DFT results

[LAK + Landauer transport] F solute at the Σ5 (310)[001] STGB in bcc Mo, interstitial site, solute coverage 6.37 atoms/nm² (remark: the same calculation in r2SCAN missed its lab check on pure metals' clean boundaries; the solute changed the boundary's structure): specific resistance added to the clean boundary's = 0.901 fΩ m², specific resistance = 1.60 fΩ m², mean electron reflection probability = 65.5 %, Landauer conductance per area = 0.4086 ×10¹⁵ S/m²
[rev-vdW-DF2] AlCpI adsorbed on Al-terminated γ-TiAl(110): net Bader charge on the adsorbate = -0.79 e, work function change on adsorption (one adsorbate per 1.37 nm²) = -0.05 eV, highest harmonic wavenumber of the adsorbate = 3138 cm-1
[rev-vdW-DF2] SiCl4 adsorbed on bare W-terminated WC(0001), molecularly adsorbed at 1.14 per nm² (remark: at best metastable, as a reacted form is lower in r2SCAN+rVV10): shortest bond from adsorbate Cl to surface W = 2.68 Å
[r2SCAN+rVV10] H2S adsorbed on bare tetragonal W2N(001), of the β-Mo2N type, coverage 0.68 per nm², reacted: split into S (on W) and 2 × H (on W), 2 S-H bonds opened (remark: this method missed its lab check; the clean slab may have lower forms; the surface is metastable, as it has a lower form; other products may be lower): reactive adsorption energy from the gas (negative if exothermic) = -4.33 eV
[scalar-relativistic ωB97M-V] isolated system of one neutral bromine atom and one neutral iridium atom, head-on impact, CM-frame energies, lowest electronic state obtained (remark: not checked against measurements; lacks spin-orbit coupling, which matters here): distance of closest approach (at 1 eV) = 1.814 Å, distance of closest approach (at 3 eV) = 1.742 Å, distance of closest approach (at 10 eV) = 1.599 Å, distance of closest approach (at 30 eV) = 1.408 Å, distance of closest approach (at 100 eV) = 1.162 Å
[transition-state theory on r2SCAN+rVV10] pristine Pt(111), reaction Ru(tmm)(CO)3 → C7H5O3Ru* + H* (by C-H scission; Ru(tmm)(CO)3 = tricarbonyl(trimethylenemethane)ruthenium) at a full inhibitor layer of butanethiol (bound by BuSH → C4H9S* + ½ H2; 5.4 per nm²), less one molecule per cell,, supercell area 1.67 nm², p_gas = 10 Pa (remark: not checked against measurements; an unconfirmed saddle; with estimated vibrations): Arrhenius activation energy of the reaction from the adsorbed state (250 °C) = 1.18 eV, log10 of the prefactor of the reaction from the adsorbed state in s⁻¹ (250 °C) = 11.8, log10 of the rate constant of the reaction from the adsorbed state in s⁻¹ (250 °C) = 0.4, log10 of the reverse rate constant in s⁻¹ (250 °C) = 8.5, log10 of the reaction probability per collision (250 °C) = -12.8
[RPBE//rev-vdW-DF2] reaction Ir(CH2CHCHCH2)(Cp)* → Ir(CH2CHCHCH2)* + (Cp)* on Ir(111) (remark: the saddle is mainly another motion than the bond's breaking; the reactant is unbound in this method, so this means little): activation barrier from the adsorbed reactant = 1.21 eV
[PBEsol ΔSCF on r2SCAN+rVV10 geometries] a-SiO2 with OH coverage of 4.1 nm⁻², surface O atom (bonded to H and Si, and to Hf of the adsorbate; donating an H bond to O; 0.4 Å below the adsorbate-free surface's top heavy atom; one of 2 alike) beside intact adsorbed HfI4, adsorbed at a surface density of 0.69 × 10¹⁴ per cm² (remark: its lab check passed, but had no case like this; one small patch, and a learned potential made the glass; the surface is metastable, as it has a lower form): core-level O 1s binding energy (from the vacuum level of the adsorbate-free surface, calibrated to one measured line) = 538.47 eV, core-level O 1s binding-energy shift (relative to the substrate's own line) = 0.31 eV
[r²SCAN] InGaZnO4 in a low-density amorphous state at 4.75 g/cm³, O atom (bonded to 2 In and 1 Ga; 2.79 Å from the defect) at interstitial H (charge +1; as a hydroxyl; nearest metals Ga at 2.4 Å, Ga at 2.6 Å, Zn at 2.7 Å, Zn at 2.9 Å and In at 3.2 Å) (remark: such values missed their lab check; a learned potential made the glass): quadrupole coupling C_Q of ¹⁷O = 5.10 MHz, field-gradient asymmetry η = 0.40
[transition-state theory on rev-vdW-DF2//r2SCAN+rVV10] amorphous HfO2 with 6.7×10¹⁴ OH/cm², reaction O-H* + HfCp(NMe2)3 → O-Hf(C5H5)(NMe2)2* + HNMe2 (HfCp(NMe2)3 = (cyclopentadienyl)tris(dimethylamido)hafnium) at a full inhibitor layer of CF3COOH (bound by CF3COOH + OH* → C2O2F3* + H2O; 4.2 per nm²), supercell area 1.19 nm², p_gas = 10 Pa (remark: not checked against measurements; an unconfirmed saddle; one patch of a glass that a learned potential made; with estimated vibrations): Arrhenius activation energy of the reaction from the adsorbed state (250 °C) = 1.57 eV, log10 of the rate constant of the reaction from the adsorbed state in s⁻¹ (250 °C) = -4.5, log10 of the reaction probability per collision (250 °C) = -19.4
[dielectric-dependent range-separated hybrid r2SCAN] O on As's site in free-standing monolayer arsenene (buckled honeycomb) (remark: such values missed their lab check): transition level above valence band (+1/0) = 0.38 eV, transition level below conduction band (+1/0) = 2.71 eV, transition level relative to the vacuum level (+1/0) = -5.92 eV, transition level above valence band (0/-1) = 2.19 eV, transition level below conduction band (0/-1) = 0.90 eV, transition level relative to the vacuum level (0/-1) = -4.11 eV
[PBEsol ΔSCF on r2SCAN+rVV10 geometries] β-Si3N4(0001) slab terminated by 6.0 NH2 and 6.0 NH per square nanometer of surface, surface Si atom (bonded to 3 N, and to C of the adsorbate; 1.4 Å below the adsorbate-free surface's top heavy atom) beside reacted CO (turned into CH2NO (with NH2 from the slab, on Si)), adsorbed at a surface density of 0.67 × 10¹⁴ per cm² (remark: its lab check passed, but had no case like this; other products may be lower): core-level Si 2p3/2 binding energy (from the vacuum level of the adsorbate-free surface, calibrated to one measured line) = 104.47 eV, core-level Si 2p3/2 binding-energy shift (relative to the substrate's own line) = -0.08 eV
[r²SCAN] Si (space group Fd-3m), ordered alloy with Be substituting for 1 of 16 Si atoms, Si15Be (F-43m), uncharged cell, pure shear stress on (111) along [11-2], other stresses zero: volume change (at 21% shear strain) = -1.4 %, volume change (at 24.5% shear strain) = -1.9 %, volume change (at 28% shear strain) = -2.6 %, volume change (at 31.5% shear strain) = -3.4 %, volume change (at 35% shear strain) = -4.3 %, volume change (at 38.5% shear strain) = -5.3 %
[HSE06 on r2SCAN geometries] amorphous In-Zn oxide (In:Zn = 5:1), H atom (of a hydroxyl; nearest O at 0.991 and 1.77 Å; its O has In at 2.19 Å (which has 6 O), Zn at 2.24 Å (4 O), In at 2.27 Å (6 O)) at interstitial H (charge -1; as a hydroxyl; nearest metals Zn at 2.1 Å, In at 2.5 Å, In at 2.5 Å, In at 2.6 Å and In at 3.2 Å) (remark: such values missed their lab check, which had only other elements; a learned potential made the glass; it may ionize in a larger cell; metals trap two of the electrons, and in HSE06 such forms are almost never as stable as charge +1): quadrupole coupling C_Q of ²H = 0.219 MHz, field-gradient asymmetry η = 0.05
[ωB97M-V/SMD//B3LYP-D4 with no outer waters] aqueous-phase [Sn(HO2)2(OH)2(H2O)2], octahedral, singlet, ligand bound by 2 O, protonated at O ×2; ligand, in any protonation state: peroxide: intrinsic atomic orbital charge on Sn = 1.94 e, mean intrinsic atomic orbital charge per HO2 ligand = -0.57 e, mean intrinsic atomic orbital charge per hydroxide ligand = -0.55 e, mean intrinsic atomic orbital charge per water ligand = 0.15 e, intrinsic atomic orbital charge on the most positive H = 0.444 e
[transition-state theory on rev-vdW-DF2//r2SCAN+rVV10] bare W(110), reaction [S]* + Hf(OiPr)4 → OiPr* + [S]Hf(OiPr)3 (Hf(OiPr)4 = tetraisopropoxohafnium) at a full inhibitor layer of butanethiol (bound by BuSH → C4H9* + S* + ½ H2; 2.7 per nm²), less one molecule per cell,, 1.48 nm² cell, gas at 10 Pa (remark: not checked against measurements; no saddle was found; the products lie above the transition state; with estimated vibrations): log10 of the net rate per site in s⁻¹, ignoring competing reactions (150 °C) = -44.3, log10 of the net rate per site in s⁻¹, ignoring competing reactions (250 °C) = -33.4, log10 of the net rate per site in s⁻¹, ignoring competing reactions (350 °C) = -27.7
[r2SCAN+rVV10//rev-vdW-DF2] loss of the CH3NC(CH3)NCH2 ligand from Ru(CH3NC(CH3)NCH2)* to the Ru(10-15) surface, leaving Ru* (remark: this method puts whole depositions too far uphill): reaction energy (each species adsorbed separately) = -0.05 eV
[ωB97X-D3(BJ)] gaseous ScMe2⁻, singlet, anion of: dimethylscandium: Sc-C distance (center to ligand) = 2.226 Å, C-Sc-C angle = 118 degrees
[r²SCAN] amorphous In-Ga-Zn-O (In:Ga:Zn = 1:3:6), O atom (neighbours Ga at 1.87 Å (which has 3 O), Zn at 1.89 Å (3 O), Zn at 1.91 Å (4 O); 2.96 Å from the defect) at an O vacancy (charge +1; the missing O was bonded to 1 Ga and 3 Zn; nearest metals Zn at 1.8 Å, Ga at 1.8 Å, Zn at 2.4 Å, Zn at 2.7 Å and Zn at 3.3 Å) (remark: not checked against measurements; a learned potential made the glass; this form is never the stable one in HSE06): isotropic ¹⁷O hyperfine coupling = -50.9 MHz, principal ¹⁷O hyperfine value (smallest in size) = -41.8 MHz, principal ¹⁷O hyperfine value (middle in size) = -42.0 MHz, principal ¹⁷O hyperfine value (largest in size) = -68.7 MHz
[ωB97X-D3(BJ)] gaseous GeF2Br2, name: dibromodifluorogermane: Ge-F distance (center to ligand) = 1.712 Å, Ge-Br distance (center to ligand) = 2.242 Å, Br-Ge-Br angle = 114 degrees, smallest Br-Ge-F angle = 109 degrees, largest Br-Ge-F angle = 110 degrees, F-Ge-F angle = 105 degrees
[r2SCAN+rVV10] isolated Ti atom on free-standing monolayer 1H-MoS2 containing a tilt grain boundary of misorientation angle 21.8° made of 5- and 7-membered rings with Mo-Mo homoelemental bonds (remark: this method missed its lab check): binding energy (at its deepest site, against the free atom, positive if bound) = 5.78 eV, energy relative to the free atom (at the transition state for passing through) = -4.64 eV, energy relative to bulk Ti (at its deepest site) = -0.90 eV, energy relative to bulk Ti (at the transition state for passing through) = 0.23 eV, energy relative to an adatom on the pristine sheet (at its deepest site) = -3.33 eV, energy relative to an adatom on the pristine sheet (at the transition state for passing through) = -2.20 eV
[rev-vdW-DF2] reaction Ti(C6H6)2* → Ti(cyclo[CCHCHCHCHCH])(C6H6)* + H* on Al-terminated Al3Ti(110) (remark: the barrier may be too low, as DFT didn't follow the whole path): C-H distance in the transition state (breaking bond) = 1.49 Å, magnitude of the transition state's imaginary frequency (rigid slab) = 854 cm-1, net Bader charge on the adsorbate in the transition state = -0.48 e, zero-point correction to the forward barrier = -0.16 eV
[r²SCAN] amorphous In-Ga-Zn-O (In:Ga:Zn = 2:1:1), In atom (bonded to 5 O at 2.02 to 2.45 Å), defect-free, melt-quenched sample 7 (remark: such values missed their lab check, which had only other elements; a learned potential made the glass): quadrupole coupling C_Q of ¹¹⁵In = -234 MHz, field-gradient asymmetry η = 0.38
[ωB97M-V//ωB97X-D3(BJ)] ionizing electron–YH2(OH) collision in the gas phase that yields the YH2 cation, a neutral OH fragment and 2 free electrons (remark: not checked against measurements): thermochemical threshold energy at 0 K = 11.81 eV
[r2SCAN+rVV10] freestanding (101)-oriented tetragonal ZrO2 (P42/nmc) thin film with a thickness of 5 cation layers, O exchanged for NH on both surfaces at 2 per 45 Å² each, indexed to lattice parameters 3.6, 3.6 and 5.2 Å (remark: not checked against measurements): mean cation Bader charge in cation layer 1 (counted from the surface, mean of both faces) = 2.63 e, mean cation Bader charge in cation layer 2 (counted from the surface, mean of both faces) = 2.69 e, mean cation Bader charge in cation layer 3 (counted from the surface, mean of both faces) = 2.69 e
[r2SCAN ΔSCF on r2SCAN+rVV10 geometries] Si0.5Ge0.5(100), with OH on each dimer's Si and H on its Ge, on alternate sides of the row, surface O atom (bonded to Si, and to Hf of the adsorbate; level with the adsorbate-free surface's top heavy atom) beside the adsorbed product of the step O-H* + Hf(NMe2)4 → O-Hf(NMe2)3* + HNMe2, coverage 0.82 per nm² (remark: its lab check passed, but had no case like this; one random arrangement of the alloy; the product may have lower forms): core-level O 1s binding energy (from the vacuum level of the adsorbate-free surface, calibrated to one measured line) = 534.90 eV
[r2SCAN-D4//ωB97X-D3(BJ)] ionizing electron–InCl2(OSiH3) collision in the gas phase that yields the InCl2 cation, a neutral SiH3O fragment and 2 free electrons (remark: not checked against measurements): thermochemical threshold energy at 0 K = 11.66 eV
[r²SCAN] 3C-SiC (space group F-43m), C-site Sc, charge state +3, Sc relaxed off-center, resembling an interstitial–vacancy pair: displacement of Sc from the lattice site = 1.04 Å
[HSE06 on r2SCAN+rVV10 geometries] 8-formula-unit SrTiO3 perovskite supercell with 1 Si substituted for Ti, space group R-3, zero stress (remark: not checked against measurements): calculated band gap = 3.36 eV
[B2GP-PLYP-D3(BJ)//ωB97X-D3(BJ)] gas-phase dissociative electron attachment e⁻ + n-C4F9 → n-C3F7⁻ + CF2, parent molecule: nonafluorobutyl radical (remark: not checked against measurements): thermochemical threshold energy at 0 K = 0.32 eV
[GGA-PBEsol] Sigma 17 (334)[1-10] symmetrical tilt GB in MgO with the NaCl structure (remark: from thin grains and few k-points, so it can be tenths of an eV off): highest occupied level relative to the bulk valence band maximum = 0.48 eV, lowest empty level relative to the bulk conduction band minimum = -0.78 eV
[LC-ωPBE-D3(BJ)/SMD//B3LYP-D4] Ti-O bond breaking by OH⁻(aq) in TiO2 modeled as a Ti(OH)3-OTi(OH)3 cluster, 3 additional explicit water molecules, 1 M etchant, hydrolysis (remark: this method missed its lab check; the metal has fewer neighbors than in many solids, so may react far more easily than its film; the metal may hold too few waters; ωB97M-V's barriers on metals are below measured ones; forms with a further bridge, which can be much lower, were left out): Gibbs energy barrier at 25 °C (largest rise from the reactants or any minimum reached first) = 38.7 kJ/mol, log10 of the Eyring rate per bond in s⁻¹ (25 °C, 1 mol/L of etchant) = 6.0